{"compound": "orthorhombic As₄In₆Rb₂Se", "space_group": "Fmm2", "system": "temperature: 600, bands: hse06, carriers: holes, doping: 19", "method": "AMSET without the carriers' screening of phonons (r2SCAN's bands fitted to HSE06's, with spin-orbit coupling)", "mobility of holes at 600 K by AMSET [cm²/(V s)]": 6, "mobility of holes at 600 K by AMSET along the second-best axis [cm²/(V s)]": 6, "share of polar phonons in the pure crystal's scattering of holes at 600 K [%]": 98, "rate at which polar phonons scatter holes in the pure crystal at 600 K [per ps]": 184.0, "mobility with 10¹⁹ holes per cm³ at 600 K by AMSET [cm²/(V s)]": 6, "conductivity with 10¹⁹ holes per cm³ at 600 K by AMSET [S/cm]": 9}
{"compound": "triclinic Ag₃Cu₃P₂S₈", "space_group": "P1", "method": "AMSET without the carriers' screening of phonons (r2SCAN's bands fitted to HSE06's, with spin-orbit coupling)", "mobility of holes at 600 K by AMSET [cm²/(V s)]": 14, "peak power factor with holes at 600 K by AMSET [μW/(cm K²)]": 6.5, "Seebeck coefficient with 10¹⁹ holes per cm³ at 600 K by AMSET [μV/K]": 381, "peak figure of merit with holes at 600 K for an assumed lattice": 0.29, "mobility of holes at 600 K by AMSET along the second-best axis [cm²/(V s)]": 15, "rate at which polar phonons scatter holes in the pure crystal at 600 K [per ps]": 110.2}
{"compound": "tetragonal AuCuSiTe₄Zn", "space_group": "I-4", "system": "temperature: 600, bands: hse06, carriers: holes, doping: 19", "method": "AMSET without the carriers' screening of phonons (r2SCAN's bands fitted to HSE06's, with spin-orbit coupling)", "mobility of holes at 600 K by AMSET [cm²/(V s)]": 92, "mobility of holes at 600 K by AMSET along the second-best axis [cm²/(V s)]": 86, "share of polar phonons in the pure crystal's scattering of holes at 600 K [%]": 91, "rate at which polar phonons scatter holes in the pure crystal at 600 K [per ps]": 39.3, "mobility with 10¹⁹ holes per cm³ at 600 K by AMSET [cm²/(V s)]": 68, "conductivity with 10¹⁹ holes per cm³ at 600 K by AMSET [S/cm]": 108}
{"compound": "Au4WO5", "space_group": "I-4", "system": "temperature: 600, bands: hse06, carriers: holes, doping: 19", "method": "AMSET without the carriers' screening of phonons (r2SCAN's bands fitted to HSE06's, with spin-orbit coupling)", "mobility of holes at 600 K by AMSET [cm²/(V s)]": 4, "mobility of holes at 600 K by AMSET along the second-best axis [cm²/(V s)]": 1, "share of polar phonons in the pure crystal's scattering of holes at 600 K [%]": 64, "rate at which polar phonons scatter holes in the pure crystal at 600 K [per ps]": 119.7, "mobility with 10¹⁹ holes per cm³ at 600 K by AMSET [cm²/(V s)]": 3, "conductivity with 10¹⁹ holes per cm³ at 600 K by AMSET [S/cm]": 5}
{"compound": "BaAu2SnS4", "space_group": "I222", "method": "AMSET without the carriers' screening of phonons (r2SCAN's bands fitted to HSE06's, with spin-orbit coupling)", "mobility of holes at 600 K by AMSET [cm²/(V s)]": 9, "peak power factor with holes at 600 K by AMSET [μW/(cm K²)]": 2.9, "Seebeck coefficient with 10¹⁹ holes per cm³ at 600 K by AMSET [μV/K]": 327, "peak figure of merit with holes at 600 K for an assumed lattice": 0.15, "mobility of holes at 600 K by AMSET along the second-best axis [cm²/(V s)]": 9, "rate at which polar phonons scatter holes in the pure crystal at 600 K [per ps]": 299.2}
{"compound": "chalcopyrite silver indium sulfide", "system": "temperature: 600, bands: hse06, carriers: holes, doping: 19", "method": "AMSET without the carriers' screening of phonons (r2SCAN's bands fitted to HSE06's, with spin-orbit coupling)", "mobility of holes at 600 K by AMSET [cm²/(V s)]": 10, "mobility of holes at 600 K by AMSET along the second-best axis [cm²/(V s)]": 9, "share of polar phonons in the pure crystal's scattering of holes at 600 K [%]": 87, "rate at which polar phonons scatter holes in the pure crystal at 600 K [per ps]": 155.0, "mobility with 10¹⁹ holes per cm³ at 600 K by AMSET [cm²/(V s)]": 8, "conductivity with 10¹⁹ holes per cm³ at 600 K by AMSET [S/cm]": 13}
{"compound": "AuScS2", "space_group": "R-3m", "system": "temperature: 600, bands: hse06, carriers: holes, doping: 19", "method": "AMSET without the carriers' screening of phonons (r2SCAN's bands fitted to HSE06's, with spin-orbit coupling)", "mobility of holes at 600 K by AMSET [cm²/(V s)]": 32, "mobility of holes at 600 K by AMSET along the second-best axis [cm²/(V s)]": 28, "share of polar phonons in the pure crystal's scattering of holes at 600 K [%]": 98, "rate at which polar phonons scatter holes in the pure crystal at 600 K [per ps]": 107.0, "mobility with 10¹⁹ holes per cm³ at 600 K by AMSET [cm²/(V s)]": 26, "conductivity with 10¹⁹ holes per cm³ at 600 K by AMSET [S/cm]": 42}
{"compound": "monoclinic ordered CdSb₀.₂₅P₀.₇₅", "space_group": "Pc", "system": "temperature: 600, bands: hse06, carriers: holes, doping: 19", "method": "AMSET without the carriers' screening of phonons (r2SCAN's bands fitted to HSE06's, with spin-orbit coupling)", "mobility of holes at 600 K by AMSET [cm²/(V s)]": 36, "mobility of holes at 600 K by AMSET along the second-best axis [cm²/(V s)]": 27, "share of polar phonons in the pure crystal's scattering of holes at 600 K [%]": 99, "rate at which polar phonons scatter holes in the pure crystal at 600 K [per ps]": 89.2, "mobility with 10¹⁹ holes per cm³ at 600 K by AMSET [cm²/(V s)]": 33, "conductivity with 10¹⁹ holes per cm³ at 600 K by AMSET [S/cm]": 53}
{"compound": "tetragonal AuCu₂Se₄V", "space_group": "P-42m", "system": "temperature: 600, bands: hse06, carriers: holes, doping: 19", "method": "AMSET without the carriers' screening of phonons (r2SCAN's bands fitted to HSE06's, with spin-orbit coupling)", "mobility of holes at 600 K by AMSET [cm²/(V s)]": 74, "mobility of holes at 600 K by AMSET along the second-best axis [cm²/(V s)]": 54, "share of polar phonons in the pure crystal's scattering of holes at 600 K [%]": 89, "rate at which polar phonons scatter holes in the pure crystal at 600 K [per ps]": 31.2, "mobility with 10¹⁹ holes per cm³ at 600 K by AMSET [cm²/(V s)]": 45, "conductivity with 10¹⁹ holes per cm³ at 600 K by AMSET [S/cm]": 72}
{"compound": "Cu3TaTe3Se", "space_group": "R3m", "system": "temperature: 600, bands: hse06, carriers: holes, doping: 19", "method": "AMSET without the carriers' screening of phonons (r2SCAN's bands fitted to HSE06's, with spin-orbit coupling)", "mobility of holes at 600 K by AMSET [cm²/(V s)]": 262, "mobility of holes at 600 K by AMSET along the second-best axis [cm²/(V s)]": 297, "share of polar phonons in the pure crystal's scattering of holes at 600 K [%]": 90, "rate at which polar phonons scatter holes in the pure crystal at 600 K [per ps]": 12.4, "mobility with 10¹⁹ holes per cm³ at 600 K by AMSET [cm²/(V s)]": 113, "conductivity with 10¹⁹ holes per cm³ at 600 K by AMSET [S/cm]": 181}
{"compound": "monoclinic CdTe₃Zn₂", "space_group": "Cc", "system": "temperature: 600, bands: hse06, carriers: holes, doping: 19", "method": "AMSET without the carriers' screening of phonons (r2SCAN's bands fitted to HSE06's, with spin-orbit coupling)", "mobility of holes at 600 K by AMSET [cm²/(V s)]": 30, "mobility of holes at 600 K by AMSET along the second-best axis [cm²/(V s)]": 29, "share of polar phonons in the pure crystal's scattering of holes at 600 K [%]": 96, "rate at which polar phonons scatter holes in the pure crystal at 600 K [per ps]": 106.6, "mobility with 10¹⁹ holes per cm³ at 600 K by AMSET [cm²/(V s)]": 25, "conductivity with 10¹⁹ holes per cm³ at 600 K by AMSET [S/cm]": 40}
{"compound": "cubic Au₃Sb₄Y₃", "space_group": "I-43d", "system": "temperature: 600, carriers: holes, doping: 19", "method": "AMSET, without screening, in r2SCAN with spin-orbit coupling", "mobility of holes at 600 K by AMSET [cm²/(V s)]": 22, "Seebeck coefficient with 10¹⁹ holes per cm³ at 600 K by AMSET [μV/K]": 533, "peak power factor with holes at 600 K by AMSET [μW/(cm K²)]": 56.8}